RPBE gives a Si dangling bond (backed by two Si and one Ge, a model of the Pb1 centre) near the interface of SiO<sub>2</sub> on biaxially strained Si<sub>0.75</sub>Ge<sub>0.25</sub>(001) (in-plane lattice constant of Si) (1.0 Å into the Si0.75Ge0.25 from interface 1, total charge 0, reaction: Si• + H2S → Si-SH + H) (remark: one path at one site in one model; an end point may not be fully relaxed; the end is hardly a minimum; not checked against measurements) a FS energy referenced to the separated reactants, neutral dangling bond and gas-phase H<sub>2</sub>S of 2.65 eV.